Q: What does r2SCAN-D4//ωB97X-D3(BJ) give for gaseous Co2(CO)8 (name: dicobalt octacarbonyl) (remark: not checked against measurements)?
A: The vertical photodetachment energy of the anion is 2.86 eV.

Task: estimate the r2SCAN+rVV10 result for one Ar atom in amorphous phase of HfAl₂O₅ (at one cell's bottleneck, in a ring of 4 Al, 1 Hf and 5 O atoms, centred 1.84 Å from the nearest atom of the undisturbed glass, closest contact Ar to O 2.38 Å) (remark: a learned potential made the glass).
Answer: diffusion jump length λ 4.2 Å, largest net atomic displacement in the glass network on barrier crossing 1.3 Å, ΔE‡ for that one hop from the shallower to the deeper site (coarser settings) 1.17 eV and single-hop migration barrier from the deeper site (coarser settings) 2.14 eV

Q: What does ωB97M-V//ωB97X-D3(BJ) give for gaseous Sb(NHMe)3 (name: tris(methylamido)antimony) (remark: the ion is at best metastable)?
A: The Sb(5p) character of the attached electron's orbital at the anion's equilibrium geometry is 64 %, the N(2p) character of the attached electron's orbital at the anion's equilibrium geometry is 27 %, the excess-electron orbital weight outside the occupied free-atom shells (relaxed anion) is 5 % and the root-mean-square orbital radius r_rms of the excess electron (relaxed anion) is 2.2 Å.

Task: estimate the DD-r2SCAN result for the V_C-Ge_Si associate in 4H-silicon carbide (hexagonal Si site plus cubic (k) C site, M(q = +2) = 0 μ_B, M(q = +1) = 1 μ_B).
Answer: mass-weighted atomic displacement between the relaxed +2 and +1 charge states 1.82 amu^½ Å and maximum ionic displacement between the +2 and +1 charge states 0.17 Å

Q: What does r2SCAN-D4//ωB97X-D3(BJ) give for the gas-phase ligand exchange RuCl4 + AlI3 → RuCl3I + AlClI2 (remark: not checked against measurements; a ground state's spin is unsure)?
A: The relative enthalpy ΔH of the singlet TS in step 2 of 2 at 298 K (separated reactants as zero) is -84.3 kJ mol⁻¹.

Task: estimate the PBEsol ΔSCF on r2SCAN+rVV10 geometries result for a surface O atom (bonded to 3 Hf, and to Nb of the adsorbate; 0.4 Å below the adsorbate-free surface's top heavy atom) beside reacted NbCl5 (split into Cl4Nb (on Hf and O) and Cl (on Hf)) on bare monoclinic HfO2(-111) (coverage 0.76 per nm²) (remark: its lab check passed, but had no case like this; other products may be lower).
Answer: O 1s binding energy (referenced to the vacuum level of the adsorbate-free surface, calibrated to one measured line) 536.03 eV and O 1s binding energy shift relative to the substrate peak 0.38 eV

Task: estimate the RPBE//rev-vdW-DF2 result for the reaction HCOOH* → HCO* + OH* on Ru(0001) precovered with 1.3 dmpd per nm² (1.59 nm² cell, dmpd: 2,4-dimethylpentadienyl) (remark: any barrier to entering the layer is left out).
Answer: TS energy vs. gas-phase reactant 0.49 eV

Q: What does HISS give for a Si dangling bond (backed by two O and one Si) with added SH near the interface of SiO2 on Si(001) (model 2) (0.9 Å into the amorphous SiO2 from interface 1) (remark: one site in one model; the defect moves or rebonds away from this site; the site was built around H, so may be tight; a lower structure may be missing; its depth differs with its charge; not checked against measurements)?
A: The passivation reaction energy (negative if exothermic) exchanging atoms with orthorhombic S8 and H2 molecules (Fermi level at mid-gap of Si) is -0.92 eV and the E(products) − E(reactants) for passivation by H₂S yielding 1/2 H₂, with εF at silicon midgap is -0.43 eV.